GGA-PBEsol predicts that InGa4P4As (space group Cm) has a minimum optical phonon frequency ω_min at the Γ point (imaginary modes negative) of 63.45 cm-1.

optB88-vdW predicts that a (110) slab of PdSc₂Mg₂ (space group I4/mmm, #139) (6.9 Å film) (remark: doubtful: it includes the strain energy of another functional's geometry) has a specific surface energy of 1.19 J/m^2.

HSE06 hybrid DFT predicts that a (10-10) film of Cu5Al (about 8 Å thick ({11-20} on the underlying hexagonal axes)) has a mean density of states in a window of roughly ±0.2 eV centred on EF of 0.248 states/eV per atom.

GGA-PBEsol gives Ir substituting for Ca in K2NiF4-type Ca2SiO4 (space group I4/mmm) (1 in 10) a substitution energy E_sub of 9.11 eV.